Computed values

CuV$_9$ [Cmmm], (010)-oriented surface, film thickness 7.9 Å by DFT-PBEsol → density of states N(E) averaged over approximately E$_F$ ± 0.2 eV 1.347 states/eV per atom
PtVS$_4$ [C2/m], neutral sulfur vacancy defect (next to 2 Pt and 1 V), 36 atoms/cell by DFT (r2SCAN) → density of states N(E) averaged over approximately E$_F$ ± 0.4 eV 0.292 states/eV per atom, spin polarization near E$_F$ 55.91 %, net spin magnetic moment per cell 6.53 Bohr magnetons, largest single-site spin moment (m$_{max}$) 1.358 Bohr magnetons
V2Ru [P-3m1] by hybrid DFT (HSE06) (remark: doubtful: the average over energy may be far from the value at the Fermi level itself, and can even change the other way) → density of states N(E) averaged over approximately E$_F$ ± 0.4 eV 0.391 states/eV per atom
In$_2$Pt$_{18}$TiHf$_3$ [I4mm] by DFT-PBEsol → enthalpy of formation -0.87 eV atom⁻¹
Hf2Zr3S7Se3 [Cm], sheet, 1 layer by rVV10 (remark: doubtful) → average electron effective mass 0.48 mₑ
tetragonal RbMoPO5Cl [No. 129], (100) surface plane, 12.9 Å film by SOGGA (remark: doubtful: it includes the strain energy of another functional's geometry) → surface formation energy 0.36 J/m2
Sn$_2$Ge$_3$C [Cm] by r2SCAN+rVV10 → density of states N(E) averaged over approximately E$_F$ ± 0.4 eV 0.137 states/eV per atom
Ba3P2S8 [P-3m1] by DFT-PBEsol → median optical transition energy 5.982 eV
Sn$_3$Se$_3$S, neutral tin vacancy defect (next to 1 S and 3 Se) in a sheet, 28 atoms/cell by DFT-PBEsol → vertical distance between the top and bottom atoms 6.907 Å, mean radial shift ⟨Δr⟩ of the defect's first neighbours (negative if inward) -0.289 Å, maximum host-atom displacement Δr$_{max}$ 1.356 Å
Ru3Rh [P63/mmc], Cu substituting for Ru, 1 in 18 by PET-OMat-S (machine-learned potential) → substitution energy E$_{sub}$ 0.64 eV
Rh$_2$FeSe$_4$ [P$\bar{1}$] by DFT-PBEsol → unit-cell parameter a 3.637 Å, cell length b 6.218 Å, unit-cell edge length c 6.336 Å
Al$_2$CoRh [Fm$\bar{3}$m], (110)-oriented surface, film thickness 16.4 Å by DFT-PBEsol → density of states N(E) averaged over approximately E$_F$ ± 0.2 eV 0.396 states/eV per atom
Tl2MoO4 [C2], W substituting for Mo, 1 in 4 by DFT (r2SCAN) (remark: doubtful: two programs disagree under PBEsol) → substitution energy E$_{sub}$ -0.60 eV
Cd$_2$SSe [I4$_1$/amd], (110)-oriented surface, film thickness 5.9 Å by DFT (r2SCAN) → surface formation energy 0.80 J/m2
ZrHf$_3$C$_2$N$_2$ [C2/m], neutral hafnium vacancy defect (next to 3 C and 3 N), supercell size: 32 atoms, reference: pure elements by PET-OMAD-S (machine-learned potential) → energy of formation 5.57 eV
PtZr$_2$Ge$_2$ [P4/mbm], (100)-oriented surface, film thickness 9.8 Å by DFT (r2SCAN) → nearest-neighbor distance averaged over all atoms 2.643 Å, slab thickness between the outermost nuclei 8.790 Å, shortest interatomic distance 2.496 Å